Simulation summary

the reaction Mo(N(CH3)2)4(NH2)* → Mo(N(CH3)2)4* + NH2* on Mo/N-terminated β-Mo2N(001)
functional: r2SCAN+rVV10//rev-vdW-DF2
remark: this method puts whole depositions too far uphill; may include the slab's own magnetism
surface reaction energy ΔE, each adsorbate in its own cell: 0.20 eV

SiCl3CH3* → SiCl2CH3* + Cl* on the Si/Ti-terminated C54-TiSi2(131) surface (lattice parameters a < b < c)
functional: r2SCAN+rVV10//rev-vdW-DF2
remark: not checked against measurements
surface reaction energy ΔE, each adsorbate in its own cell: -2.05 eV

4H-SiC(000-1), with one F on each top C atom, etch step (*Si)3CF + HF(g) → (*Si)2CHF + *SiF (HF breaking the C-Si back bond), 0.98 nm² cell
functional: r2SCAN+rVV10
remark: not checked against measurements; on the hexagonally stacked one of this polytype's two terraces; other bonds change too
ΔE_rxn from isolated reactants to product: 2.09 eV

cleavage of bromine from surface-bound SiHBr3, with SiHBr2 and Br both staying adsorbed, on Mo5Si3(110) terminated by silicon
functional: RPBE//rev-vdW-DF2
remark: not checked against measurements
surface reaction energy ΔE, each adsorbate in its own cell: -1.84 eV